First-principles data

Task: estimate the DFT (PBE) result for a (110) slab of molybdenum monocarbide (MoC) in #216 (6.6 Å film).
Answer: near-Fermi-level density of states (DOS, window half-width ≈ 0.2 eV) 0.588 states/eV per atom

Q: What does WC give for a (101̄0)-cut slab of zirconium nitride (ZrN) (about 11 Å thick)?
A: The near-Fermi-level density of states (DOS, window half-width ≈ 0.2 eV) is 0.371 states/eV per atom.

Q: What does DFT (PBE) give for a (101̄0) slab of diniobium carbide (Nb₂C) in #164 (16.3 Å film)?
A: The near-Fermi-level density of states (DOS, window half-width ≈ 0.2 eV) is 0.630 states/eV per atom.

Q: What does DFT (PBE) give for Mo1 N2 Ti1 in #164 (remark: doubtful)?
A: The near-Fermi-level density of states (DOS, window half-width ≈ 0.2 eV) is 0.296 states/eV per atom.

Q: What does DFT (r2SCAN) give for Co2 Ni1 Si6(100) in #139 (3.8 Å film)?
A: The near-Fermi-level density of states (DOS, window half-width ≈ 0.2 eV) is 0.431 states/eV per atom.

Task: estimate the RPBE result for Au1 Be1(001) in #198 (7.0 Å film).
Answer: near-Fermi-level density of states (DOS, window half-width ≈ 0.2 eV) 0.249 states/eV per atom

Q: What does DFT (PBEsol) give for Ni1 Pt1 Si2(010) in #26 (11.7 Å film)?
A: The near-Fermi-level density of states (DOS, window half-width ≈ 0.2 eV) is 0.506 states/eV per atom.

Task: estimate the PW91 result for Al2 Zn1(101̄0) in #164 (9.7 Å film).
Answer: near-Fermi-level density of states (DOS, window half-width ≈ 0.2 eV) 0.371 states/eV per atom

Task: estimate the DFT (PBEsol) result for C2 Ti1 Zr1(010) in #59 (9.1 Å film).
Answer: near-Fermi-level density of states (DOS, window half-width ≈ 0.2 eV) 0.181 states/eV per atom

Task: estimate the RPBE+D3 result for EuGe2-type barium disilicide(112̄0) (4.0 Å film).
Answer: near-Fermi-level density of states (DOS, window half-width ≈ 0.2 eV) 0.466 states/eV per atom

Q: What does DFT (r2SCAN) give for the (110) surface of Heusler TiAlRu2 in Fm-3m (8.5 Å film)?
A: The near-Fermi-level density of states (DOS, window half-width ≈ 0.2 eV) is 0.610 states/eV per atom.

Task: estimate the DFT (r2SCAN) result for Zr₂CAl MAX phase(101̄0) (14.2 Å film).
Answer: near-Fermi-level density of states (DOS, window half-width ≈ 0.2 eV) 0.468 states/eV per atom